Computed values

Al2IrTi, thin film exposing the (100) face, ≈8 Å thick, Al → Pt substitution at the outermost Al sites | MVS | electronic DOS in a window of about ±0.2 eV centered on the Fermi energy: 0.463 states/eV per atom
Fe4Pt3CuNi (Cm) | PET-OMat-S (machine-learned potential) | isotropic aggregate VS: 2.325 km s⁻¹ | Debye temperature (elastic): 327.3 K
InCrHf2(110) surface (P4/mmm), thickness t = 6.9 Å | HSE06 hybrid DFT | theoretical electronic band gap: 0.00 eV
InCdZn6Ca8 (Cmmm) | DFT (PBEsol) | enthalpy of formation: -0.26 eV/atom
CsCl-type InPd, ruthenium incorporated on the indium sublattice, 1 in every 16 substituted | HSE06 hybrid DFT | electronic DOS in a window of about ±0.4 eV centered on the Fermi energy: 0.311 states/eV per atom
Co3Cr(111) surface (Pm-3m), thickness t = 8.0 Å | PET-OMat-S (machine-learned potential) | E_surf: 2.49 J m-2
Zn2La2AsSbO2 (P4mm), indium incorporated on the zinc sublattice, 1 in every 8 substituted | HSE06 hybrid DFT | theoretical largest spacing between adjacent energy levels near the Fermi level: 0.417 eV | theoretical HOMO-LUMO gap: 0.000 eV
9R-RuBaO3, silver incorporated on the ruthenium sublattice (site 2 of 2), 1 in every 6 substituted | DFT (PBEsol) | substitution energy: 3.10 eV
WRb2Br6(111) surface (Fm-3m), thickness t = 17.9 Å | MS-PBEl | work function Φ: 4.05 eV
Al16Pt7Ti6 (Fm-3m), gold incorporated on the platinum sublattice (site 1 of 2), 1 in every 7 substituted | optB86b-vdW (remark: doubtful: it includes the strain energy of another functional's geometry) | substitution energy: 1.85 eV
ScMnPt2 (I4/mmm) | r2SCAN meta-GGA | electronic DOS in a window of about ±0.2 eV centered on the Fermi energy: 0.334 states/eV per atom | mean magnitude of the group velocity on the Fermi surface: 6.272 10⁵ m/s | spin polarization near the Fermi level: -20.30 % | largest atomic spin magnetic moment: 4.233 μB
HfB12 (Fm-3m), gallium incorporated on the boron sublattice, 2.08% Ga doping | DFT (PBEsol) | electronic DOS in a window of about ±0.4 eV centered on the Fermi energy: 0.117 states/eV per atom
B3N2As (P3m1), neutral B-on-As antisite (site 2 of 2), 48-atom cell | GFN1-xTB (tight binding) | electronic DOS in a window of about ±0.4 eV centered on the Fermi energy: 0.046 states/eV per atom
ZnIrY(100) surface (Cmcm), thickness t = 6.2 Å | HSE06 hybrid DFT | electronic DOS in a window of about ±0.2 eV centered on the Fermi energy: 0.343 states/eV per atom
GaIn3P2Sb2 (Pm), neutral antimony vacancy defect (next to 1 Ga and 3 In), 32 atoms per supercell, pure elements as reference | HSE06 hybrid DFT (remark: doubtful: it includes the strain energy of another functional's geometry) | formation enthalpy: 1.32 eV
SnSc2As (R-3m), hafnium incorporated on the scandium sublattice, 1 in every 14 substituted | r2SCAN meta-GGA | electronic DOS in a window of about ±0.4 eV centered on the Fermi energy: 0.368 states/eV per atom